Computed values

## KCaSbI6 in No. 149
HSE06 results
computed E_gap: 3.14 eV

## La2ZrN2S2 in No. 139
r2SCAN results
number of electrons in occupied 5d states per La atom: 1.3
centroid of the occupied La 5d PDOS (E_VBM = 0): -3.01 eV
number of electrons in occupied 4f states per La atom: 0.2
centroid of the occupied La 4f PDOS (E_VBM = 0): -2.02 eV
number of electrons in occupied 4d states per Zr atom: 2.0
centroid of the occupied Zr 4d PDOS (E_VBM = 0): -3.31 eV

## Rh5Ir2Zn in No. 139
r2SCAN results
modulus of rigidity (G): 138 GPa
Young's modulus of elasticity: 354 GPa
Poisson's ratio ν: 0.28
ρ: 14.5 g/cm³
bulk modulus: 270 GPa
universal anisotropy factor A_U: 0.25

## Cs3Rb3CdBr8 in No. 166
r2SCAN+rVV10 results
d_NN(Cd–Br): 2.83 Å
d_NN(Rb–Br): 3.38 Å
d_NN(Cs–Br): 3.54 Å

## WMo2Te4Se2 in No. 156
HSE06 results
computed direct band gap: 0.49 eV
computed electronic band gap E_g with SOC included: 0.14 eV
computed smallest same-k valence-to-conduction gap with SOC: 0.14 eV

## LiHgPO4 in No. 113
r2SCAN shifted to the HSE06 gap results
long-wavelength refractive index: 1.78
electronic contribution to the dielectric constant: 3.18
n at 589 nm: 1.81
long-wavelength Δn: 0.078
optical birefringence at 589 nm: 0.089
ν_d: 39

## RhPt3Sn4 in No. 10
r2SCAN results
second-order elastic constant C44: 25.7 GPa
second-order elastic constant C55: 70.6 GPa
second-order elastic constant C66: 72.3 GPa
second-order elastic constant C15: 0.0 GPa
second-order elastic constant C25: 1.8 GPa
second-order elastic constant C35: -1.1 GPa

## CdRhNpO6 in No. 163
r2SCAN results
mean Bader basin volume V_Bader of Cd: 14.4 Å3
mean Bader basin volume V_Bader of Rh: 11.0 Å3
mean Bader basin volume V_Bader of Np: 14.1 Å3
mean Bader basin volume V_Bader of O: 13.0 Å3

## Ca3Ga4Ge6 in No. 12
r2SCAN results
mean net atomic charge of Ca from Bader analysis: 1.40 e
mean net atomic charge of Ga from Bader analysis: 0.09 e
mean net atomic charge of Ge from Bader analysis: -0.76 e

## C11H14N2OS in No. 2
r2SCAN+rVV10 results
d_NN(H–N): 1.02 Å
d_NN(C–H): 1.08 Å
d_NN(C–O): 1.22 Å
d_NN(C–N): 1.33 Å
nearest-neighbour C–C distance: 1.39 Å
d_NN(C–S): 1.68 Å

## Ca2SnS3 in No. 71
r2SCAN results
m_h* along b: 0.12 m_e
c-axis hole effective mass: 1.6 m_e
m*_h,a: 4.4 m_e

## Pd12Te in No. 2
r2SCAN results
N(E_F) including spin-orbit coupling: 1.11 per eV per atom

## CaNi2P2 in No. 129
HSE06 results
computed E_gap: 0.00 eV

## tin disulfide in No. 72
r2SCAN with spin–orbit coupling results
spin splitting of the valence band: 0.00 meV
coefficient α of the SOC-induced valence-band spin splitting: 0.00 eV Å
spin splitting Δ_CB: 0.00 meV
CB spin-splitting coefficient α: 0.00 eV Å

## Sc3Te2 in No. 62
r2SCAN results
incompressibility: 75 GPa

## ScNiCu in No. 63
r2SCAN results
intraband plasma frequency: 4.21 eV
rms band velocity at the Fermi level: 3.81 ×10⁵ m/s
product of electrical resistivity ρ and carrier mean free path λ: 11.4 ×10⁻¹⁶ Ω m²
smallest intraband plasma frequency: 3.71 eV
maximum Drude plasma frequency: 4.45 eV
ρλ product along the best axis: 9.60 ×10⁻¹⁶ Ω m²